Calculated properties

[AM05] Zn2Al3InO8 (space group R-3m) (remark: doubtful: it includes the strain energy of another functional's geometry): energy relative to the composition-weighted average of ZnAl2O4 and ZnIn2O4 in their Fd-3m forms = 44.70 meV/atom